1. AuCaLa2 [P4mm, tetragonal]: r2SCAN calculated electronic band gap 0.00 eV
2. FeGe2LiO6 [C2/c, monoclinic]: r2SCAN+U calculated electronic band gap 3.06 eV